crystal & symmetry & case & experimental value & functional & electron band mass [mₑ] \\
\hline
Kr (krypton) & Fm3̄m, no. 225 & pressurized to 6 GPa & Kr (solid, Fm-3m) at ambient pressure: electron mass = 0.5 m_e (from Wannier series of methyl iodide impurity, impurity absorption spectra) & HISS & 0.35 \\
PdPtSe₂O₆ & P1̄, no. 2 & uniaxial strain ∥ [001]: -3%, transverse dimensions constant & - & rSCAN & 1.43 \\
AlGa3S4Br4 & Cm & on the lattice of AlGa3S4I4 & - & r2SCAN meta-GGA & 0.48 \\
Cd₂CrAl₃O₈ & R3̄m, no. 166 & - & - & DFT (PBEsol) & 0.32 \\